- monoclinic Ta2Re3W2 [Cm]: AM05 (remark: doubtful: it includes the strain energy of another functional's geometry) mixing enthalpy with respect to C2/m Ta2W5 and C2/m Ta2Re5 -45.06 meV atom⁻¹
- monoclinic La3Co2Ni4 [C2/m], Ba atom occupying a La lattice site (site 2 of 2), 1 out of 9: PET-OMat-S (machine-learned potential) substitution energy 1.6 eV
- monoclinic Zn8AlGa [C2/m]: DFT-r2SCAN (remark: doubtful: the cell and its end members may not have kept one structure) mixing enthalpy with respect to R-3m Zn4Al and R-3m Zn4Ga 1.271 meV atom⁻¹
- cubic Ag4TeO4S [P213], P atom occupying a S lattice site, 1 out of 4: SevenNet-l3i5 (machine-learned potential) substitution energy -2.4 eV
- SmNi2Ge2 [I4/mmm], (100) surface, 4.1 Å film: BEEF-vdW average DOS within approximately ±0.2 eV of the Fermi level 1.873 states/eV per atom, DOS spin polarization near EF 67.07 %, largest atomic spin magnetic moment 5.541 μ_B
- BaRhIn2 [Cmcm], (001) surface, 12.0 Å film: DFT-PBEsol average DOS within approximately ±0.2 eV of the Fermi level 0.603 states/eV per atom
- (110) tetragonal Cr3Ru surface [P4/mmm], 8.0 Å thick film: DFT-r2SCAN (remark: doubtful) average DOS within approximately ±0.2 eV of the Fermi level 0.874 states/eV per atom, DOS spin polarization near EF 35.84 %, largest atomic spin magnetic moment 3.306 μ_B
- L12 VCo3, W atom occupying a Co lattice site, 1 out of 24: SevenNet-0 (machine-learned potential) substitution energy 0.3 eV
- triclinic Fe3Al2Si3 [P-1], Ta atom occupying a Fe lattice site (12-fold site), 1 out of 12: DFT-PBEsol total magnetization of the cell 1 μ_B, largest atomic spin magnetic moment 0.419 μ_B
- cubic BaSrPt [F-43m]: DFT-PBEsol enthalpy of formation -0.6 eV atom⁻¹
- tetragonal Ca2MgPt4Al3 [P-4m2], Li atom occupying a Mg lattice site, 1 out of 4: DFT-r2SCAN substitution energy 0.2 eV
- tetragonal YAu2GaAl [P4/nmm]: DFT-PBEsol average DOS within approximately ±0.4 eV of the Fermi level 0.451 states/eV per atom